Computed values

Crystal & Space group & Method & Result \\
\hline
Y3IrPt2Sn3 & P-62m & DFT-r2SCAN & plasma frequency 3.62 eV; rms Fermi velocity 5.37 ×10⁵ m/s; resistivity times mean free path 20.8 ×10⁻¹⁶ Ω m²; lowest plasma frequency 3.08 eV; highest plasma frequency 4.51 eV; resistivity times mean free path along best axis 13.8 ×10⁻¹⁶ Ω m² \\
SmIr2B2 & Fddd & DFT-r2SCAN & bulk modulus 208 GPa \\